When gaseous MoO2(OMe)2⁺ (doublet, cation of: dimethoxodioxomolybdenum) is calculated with ωB97X-D3(BJ), the Hirshfeld charge on the Mo atom is 1.15 e, the least positive Hirshfeld charge on one lone O on the central Mo is -0.20 e, the most positive Hirshfeld charge on one lone O on the central Mo is -0.11 e, the Hirshfeld charge on each methoxo ligand is 0.08 e, the Hirshfeld spin population on the Mo atom is -0.06 and the lowest Hirshfeld spin population on one lone O on the central Mo is 0.15.
When gaseous MoMe3 (name: trimethylmolybdenum) is calculated with ωB97X-D3(BJ), the Hirshfeld charge on the Mo atom is 0.56 e, the Hirshfeld charge on each methyl ligand is -0.19 e, the Hirshfeld spin population on the Mo atom is 2.79 and the Hirshfeld spin population on each methyl ligand is 0.07.
We ran ωB97X-D3(BJ) on gaseous MoOBr2⁻ (doublet, anion of: dibromooxomolybdenum) and found that its Hirshfeld charge on the Mo atom is 0.20 e, its Hirshfeld charge on the O atom is -0.41 e, its Hirshfeld charge on each Br atom is -0.40 e, its Hirshfeld spin population on the Mo atom is 0.92, its Hirshfeld spin population on the O atom is -0.03 and its Hirshfeld spin population on each Br atom is 0.05.
We ran ωB97X-D3(BJ) on gaseous Mo(CO)2(NO)⁻ (singlet, anion of: dicarbonyl(nitrosyl)molybdenum) and found that its Hirshfeld charge on the Mo atom is 0.20 e, its Hirshfeld charge on each carbonyl ligand is -0.35 e and its Hirshfeld charge on the nitrosyl ligand is -0.51 e.
When gaseous Mo(NH3)⁺ (sextet, cation of: amminemolybdenum) is calculated with ωB97X-D3(BJ), the Hirshfeld charge on the Mo atom is 0.65 e, the Hirshfeld charge on the ammine ligand is 0.35 e, the Hirshfeld spin population on the Mo atom is 4.89 and the Hirshfeld spin population on the ammine ligand is 0.10.
We ran ωB97X-D3(BJ) on gaseous MoBr3⁻ (quintet, anion of: molybdenum tribromide) and found that its Hirshfeld charge on the Mo atom is 0.25 e, its least positive Hirshfeld charge on one Br atom is -0.43 e, its most positive Hirshfeld charge on one Br atom is -0.39 e, its Hirshfeld spin population on the Mo atom is 3.57, its lowest Hirshfeld spin population on one Br atom is 0.14 and its highest Hirshfeld spin population on one Br atom is 0.15.
We ran ωB97X-D3(BJ) on gaseous MoO2Br2 (name: dibromodioxomolybdenum) and found that its Hirshfeld charge on the Mo atom is 0.83 e, its Hirshfeld charge on each O atom is -0.29 e and its Hirshfeld charge on each Br atom is -0.12 e.
When gaseous MoHF⁻ (sextet, anion of: fluorohydridomolybdenum) is calculated with ωB97X-D3(BJ), the Hirshfeld charge on the Mo atom is -0.19 e, the Hirshfeld charge on the H atom is -0.32 e, the Hirshfeld charge on the F atom is -0.49 e, the Hirshfeld spin population on the Mo atom is 4.83, the Hirshfeld spin population on the H atom is 0.07 and the Hirshfeld spin population on the F atom is 0.10.
When gaseous MoCl(CO)3⁻ (singlet, anion of: tricarbonylchloromolybdenum) is calculated with ωB97X-D3(BJ), the Hirshfeld charge on the Mo atom is 0.27 e, the Hirshfeld charge on the Cl atom is -0.40 e and the Hirshfeld charge on each carbonyl ligand is -0.29 e.
We ran ωB97X-D3(BJ) on gaseous MoCp2(NH2)2⁻ (doublet, anion of: diamidobis(cyclopentadienyl)molybdenum) (remark: a ground state's spin is unsure) and found that its Hirshfeld charge on the Mo atom is 0.54 e, its least positive Hirshfeld charge on one cyclopentadienyl ligand is -0.49 e, its most positive Hirshfeld charge on one cyclopentadienyl ligand is -0.40 e, its Hirshfeld charge on each amido ligand is -0.32 e, its Hirshfeld spin population on the Mo atom is 0.72 and its lowest Hirshfeld spin population on one cyclopentadienyl ligand is 0.06.
When gaseous Mo(CO)5(N2) (name: pentacarbonyl(dinitrogen)molybdenum) is calculated with ωB97X-D3(BJ), the Hirshfeld charge on the Mo atom is 0.20 e, the least positive Hirshfeld charge on one carbonyl ligand is -0.09 e, the most positive Hirshfeld charge on one carbonyl ligand is -0.04 e and the Hirshfeld charge on the dinitrogen ligand is 0.04 e.
When gaseous MoCpMe(CO)⁻ (doublet, anion of: carbonyl(cyclopentadienyl)(methyl)molybdenum) is calculated with ωB97X-D3(BJ), the Hirshfeld charge on the Mo atom is 0.32 e, the Hirshfeld charge on the cyclopentadienyl ligand is -0.43 e, the Hirshfeld charge on the methyl ligand is -0.40 e, the Hirshfeld charge on the carbonyl ligand is -0.49 e, the Hirshfeld spin population on the Mo atom is 0.86 and the Hirshfeld spin population on the cyclopentadienyl ligand is 0.12.
When gaseous Mo(O)EtCl⁻ (doublet, rearranged, anion of: chloro(ethyl)oxomolybdenum) is calculated with ωB97X-D3(BJ), the Hirshfeld charge on the Mo atom is 0.48 e, the Hirshfeld charge on the O atom is -0.44 e, the Hirshfeld charge on the Cl atom is -0.41 e, the Hirshfeld spin population on the Mo atom is 0.87, the Hirshfeld spin population on the O atom is 0.01 and the Hirshfeld spin population on the Cl atom is 0.08.
When gaseous MoF5(NHMe) (name: pentafluoro(methylamido)molybdenum) is calculated with ωB97X-D3(BJ), the Hirshfeld charge on the Mo atom is 1.06 e, the least positive Hirshfeld charge on one F atom is -0.24 e, the most positive Hirshfeld charge on one F atom is -0.19 e and the Hirshfeld charge on the methylamido ligand is 0.06 e.
When gaseous MoF5⁻ (triplet, anion of: molybdenum pentafluoride) is calculated with ωB97X-D3(BJ), the Hirshfeld charge on the Mo atom is 0.75 e, the least positive Hirshfeld charge on one F atom is -0.42 e, the most positive Hirshfeld charge on one F atom is -0.30 e, the Hirshfeld spin population on the Mo atom is 1.66, the lowest Hirshfeld spin population on one F atom is 0.05 and the highest Hirshfeld spin population on one F atom is 0.10.
When gaseous Mo(NtBu)2F2⁻ (doublet, anion of: bis(tert-butylimido)difluoromolybdenum) is calculated with ωB97X-D3(BJ), the Hirshfeld charge on the Mo atom is 0.66 e, the Hirshfeld charge on each tert-butylimido ligand is -0.43 e, the Hirshfeld charge on each F atom is -0.39 e, the Hirshfeld spin population on the Mo atom is 0.86, the Hirshfeld spin population on each tert-butylimido ligand is 0.00 and the Hirshfeld spin population on each F atom is 0.06.
We ran ωB97X-D3(BJ) on gaseous MoO2(NMe2)⁺ (singlet, cation of: (dimethylamido)dioxomolybdenum) and found that its Hirshfeld charge on the Mo atom is 1.22 e, its Hirshfeld charge on each O atom is -0.25 e and its Hirshfeld charge on the dimethylamido ligand is 0.29 e.
We ran ωB97X-D3(BJ) on gaseous MoOI2⁺ (doublet, cation of: diiodooxomolybdenum) and found that its Hirshfeld charge on the Mo atom is 0.81 e, its Hirshfeld charge on the O atom is -0.18 e, its Hirshfeld charge on each I atom is 0.18 e, its Hirshfeld spin population on the Mo atom is 0.90, its Hirshfeld spin population on the O atom is -0.03 and its Hirshfeld spin population on each I atom is 0.06.
We ran ωB97X-D3(BJ) on gaseous MoOClI⁺ (doublet, cation of: chloroiodooxomolybdenum) and found that its Hirshfeld charge on the Mo atom is 0.92 e, its Hirshfeld charge on the O atom is -0.17 e, its Hirshfeld charge on the Cl atom is 0.02 e, its Hirshfeld charge on the I atom is 0.23 e, its Hirshfeld spin population on the Mo atom is 0.93 and its Hirshfeld spin population on the O atom is -0.03.
When gaseous MoF4(NH2)⁻ (triplet, anion of: amidotetrafluoromolybdenum) is calculated with ωB97X-D3(BJ), the Hirshfeld charge on the Mo atom is 0.69 e, the least positive Hirshfeld charge on one F atom is -0.42 e, the most positive Hirshfeld charge on one F atom is -0.34 e, the Hirshfeld charge on the amido ligand is -0.18 e, the Hirshfeld spin population on the Mo atom is 1.67 and the lowest Hirshfeld spin population on one F atom is 0.05.
We ran ωB97X-D3(BJ) on gaseous MoF2(NH2)⁻ (triplet, anion of: amidodifluoromolybdenum) (remark: a ground state's spin is unsure) and found that its Hirshfeld charge on the Mo atom is 0.06 e, its Hirshfeld charge on each F atom is -0.38 e, its Hirshfeld charge on the amido ligand is -0.30 e, its Hirshfeld spin population on the Mo atom is 1.83, its Hirshfeld spin population on each F atom is 0.06 and its Hirshfeld spin population on the amido ligand is 0.05.
We ran ωB97X-D3(BJ) on gaseous MoBr2(CO)3⁺ (doublet, cation of: dibromotricarbonylmolybdenum) and found that its Hirshfeld charge on the Mo atom is 0.51 e, its Hirshfeld charge on each Br atom is 0.02 e, its least positive Hirshfeld charge on one carbonyl ligand is 0.14 e, its most positive Hirshfeld charge on one carbonyl ligand is 0.18 e, its Hirshfeld spin population on the Mo atom is 0.71 and its Hirshfeld spin population on each Br atom is 0.11.
When gaseous MoCl3(NCMe)2 (name: bis(acetonitrile)trichloromolybdenum) is calculated with ωB97X-D3(BJ), the Hirshfeld charge on the Mo atom is 0.49 e, the Hirshfeld charge on each Cl atom is -0.33 e, the Hirshfeld charge on each acetonitrile ligand is 0.25 e, the Hirshfeld spin population on the Mo atom is 2.37, the lowest Hirshfeld spin population on one Cl atom is 0.11 and the highest Hirshfeld spin population on one Cl atom is 0.16.
We ran ωB97X-D3(BJ) on gaseous Mo(C2H4)⁺ (sextet, cation of: (ethylene)molybdenum) and found that its Hirshfeld charge on the Mo atom is 0.74 e, its Hirshfeld charge on the ethylene ligand is 0.26 e, its Hirshfeld spin population on the Mo atom is 4.72 and its Hirshfeld spin population on the ethylene ligand is 0.28.